[MACE-MPA-0 (machine-learned potential)] Ti2NbVO8 (P2/m, No. 10) (remark: without LO-TO splitting): ω_max(Γ) = 768 cm⁻¹
[HSE06+D3(BJ)] C5H5N3O (P-1), at 6 GPa (remark: without LO-TO splitting): ω_max(Γ) = 3616 cm⁻¹
[rev-vdW-DF2] ordered Ta0.5Nb0.5S2 (P-6m2, No. 187) (remark: without LO-TO splitting): ω_max(Γ) = 397 cm⁻¹
[DFT (PBEsol)] ZrTiMoCo (P4mm, No. 99) (remark: without LO-TO splitting): ω_max(Γ) = 273 cm⁻¹
[MACE-MPA-0 (machine-learned potential)] Sr5N2Se2 (C2/m, No. 12) (remark: without LO-TO splitting): ω_max(Γ) = 318 cm⁻¹
[HSE06 hybrid DFT] Ba6MgAg (I4/mmm, No. 139) (remark: without LO-TO splitting): ω_max(Γ) = 149 cm⁻¹
[PET-OMat-S (machine-learned potential)] Cs2NiBrCl5 (I4mm, No. 107) (remark: without LO-TO splitting): ω_max(Γ) = 334 cm⁻¹
[DFT (PBEsol)] Be4OsGe (F-43m, No. 216) (remark: without LO-TO splitting): ω_max(Γ) = 771 cm⁻¹
[MACE-MPA-0 (machine-learned potential)] CoIr2Pd2 (I4/mmm, No. 139) (remark: without LO-TO splitting): ω_max(Γ) = 216 cm⁻¹
[DFT (PBEsol)] Zr3Bi2P (Cmcm, No. 63) (remark: without LO-TO splitting): ω_max(Γ) = 312 cm⁻¹
[DFT (PBEsol)] MgTi3Ru4 (R-3m, No. 166) (remark: without LO-TO splitting): ω_max(Γ) = 344 cm⁻¹
[DFT-LDA] GaAlPSb (P3m1, No. 156), strained +2.25% in shear between [0001] and [11-20] (remark: without LO-TO splitting): ω_max(Γ) = 423 cm⁻¹
[DFT (PBEsol)] BeAl2SiN4 (I-42m) (remark: without LO-TO splitting): ω_max(Γ) = 802 cm⁻¹
[PET-MAD-S 1.6 (machine-learned potential)] LiAlSnSe4 (I-4, No. 82) (remark: without LO-TO splitting): ω_max(Γ) = 355 cm⁻¹
[SevenNet-l3i5 (machine-learned potential)] V6CuCo (Pm-3, No. 200) (remark: without LO-TO splitting): ω_max(Γ) = 266 cm⁻¹
[N12] Y3AlN (Pm-3m, No. 221) (remark: without LO-TO splitting): ω_max(Γ) = 427 cm⁻¹
[MACE-MPA-0 (machine-learned potential)] MgAl2PbO6 (R3, No. 146) (remark: without LO-TO splitting): ω_max(Γ) = 625 cm⁻¹
[DFT (PBEsol)] SrMgHg2In2 (P-3m1, No. 164) (remark: without LO-TO splitting): ω_max(Γ) = 169 cm⁻¹
[r2SCAN meta-GGA] MgCd2ZnS4 (P-42m) (remark: without LO-TO splitting): ω_max(Γ) = 343 cm⁻¹
[PET-OMat-S (machine-learned potential)] In2AlSe4 (I-4, No. 82) (remark: without LO-TO splitting): ω_max(Γ) = 335 cm⁻¹
[PET-OMat-S (machine-learned potential)] L21 MgNi2Sb (remark: without LO-TO splitting): ω_max(Γ) = 270 cm⁻¹
[PET-OMat-S (machine-learned potential)] MgCd2HgTe4 (P3m1, No. 156) (remark: without LO-TO splitting): ω_max(Γ) = 243 cm⁻¹
[PET-OMat-S (machine-learned potential)] FeNb2Ga2 (P4/mbm, No. 127) (remark: without LO-TO splitting): ω_max(Γ) = 306 cm⁻¹
[DFT (PBEsol)] YInMn2O7 (Imma, No. 74) (remark: without LO-TO splitting): ω_max(Γ) = 714 cm⁻¹